DFT results

Compound	Symmetry	Functional	Fermi-level density of states [per eV per atom]
tetragonal Ca2InBi4	I4/mmm	r²SCAN+rVV10	0.39
ZrPd8Cu2	C2/m	r2SCAN meta-GGA	0.40
tetragonal HfPd12In3	P4/mmm	r2SCAN meta-GGA	0.56
hexagonal TiNbAlC	P-6m2	r2SCAN meta-GGA	0.32
monoclinic TaFe2Pd8	C2/m	r2SCAN meta-GGA	0.54
tetragonal La3Ag2In	P4/mmm	r2SCAN meta-GGA	0.90
ZrNb2B4	Immm	r2SCAN meta-GGA	0.15
monoclinic AgAu6Sn2	C2/m	r2SCAN meta-GGA	0.32